First-principles data

Au, (11-20)-oriented surface, film thickness 10.3 Å by TM => average DOS within approximately ±0.2 eV of the Fermi level 0.324 states/eV per atom
Rh7Ni2 (space group P-31m), (0001)-oriented surface, film thickness 12.8 Å by vdW-DF-C09 => average DOS within approximately ±0.2 eV of the Fermi level 1.684 states/eV per atom, spin polarization around the Fermi energy -6.52 %, maximum atom-resolved spin moment 0.648 μB